| Compound | System | Theory | Remark | Result |
|---|---|---|---|---|
| reaction Ru(cod)(CO)3* → Ru(cyclo[CCH2CH2CHCHCH2CH2CH])(CO)3* + H* on Ru(0001) precovered with 10.1 H per nm² | 1.59 nm² cell, cod: 1,5-cyclooctadiene | rev-vdW-DF2 | this method missed its lab check on clean surfaces' barriers; a bond is so stretched that an adsorbate may be little more than its pieces; a ligand is bound by another atom than usual; the barrier may be far too high, as the path may not begin at the reactant's lowest pose; the search may have missed a lower arrangement of the layer; only an estimate, as no saddle converged | forward activation barrier from the adsorbed reactant 0.46 eV |
| the reaction Rh(cyclo[CCH2CH2CHCHCH2CH2CH])(acac)* → Rh(acac)* + cyclo[CCH2CH2CHCHCH2CH2CH]* on Rh(211) | acac: acetylacetonate | r2SCAN+rVV10//rev-vdW-DF2 | the same calculation in rev-vdW-DF2 missed its lab check; an adsorbate's ring lies on the surface, and has nearly left its metal; the slab's lower magnetic state isn't used | forward activation barrier from the adsorbed reactant 0.08 eV |
| decomposition of surface-bound CH3CH2OH to surface-bound CH3CH2O and H on Mo(110) with 2.9 coadsorbed (CH3)3CN per nm² | supercell area of 1.75 nm² | RPBE//rev-vdW-DF2 | the reactant is unbound in this method, so this means little | forward activation barrier from the adsorbed reactant 0.57 eV |
| the reaction Ir(Me-amd)(CO)2* → Ir(CO)2* + Me-amd* on Ir(111) precovered with 5.0 C2H5 per nm² | 1.61 nm² cell, Me-amd: N,N'-dimethylacetamidinate | rev-vdW-DF2 | this method missed its lab check on clean surfaces' barriers; the barrier may be far too high, as the path may not begin at the reactant's lowest pose; the saddle has no imaginary mode on a rigid slab; the saddle is mainly another motion than the bond's breaking | forward activation barrier from the adsorbed reactant 1.42 eV; transition-state energy referenced to the vapor-phase reactant 0.11 eV; change in apparent activation energy relative to the clean surface, both measured from the gas phase 3.19 eV |
| reaction Ru(cyclo[CCHCHCHCHCH])(chd)* → Ru(chd)* + cyclo[CCHCHCHCHCH]* on Al/Ru-terminated RuAl(110) | chd: 1,3-cyclohexadiene | optB88-vdW//rev-vdW-DF2 | the same calculation in rev-vdW-DF2 missed its lab check; an adsorbate's ring lies on the surface, and has nearly left its metal | forward activation barrier from the adsorbed reactant 1.29 eV |